BaMgAgSn$_2$ [#119] by DFT (r2SCAN) => color coordinate L* 74, redness (a*) -1, b* coordinate in CIELAB colour space 1, CIELAB chroma C* 1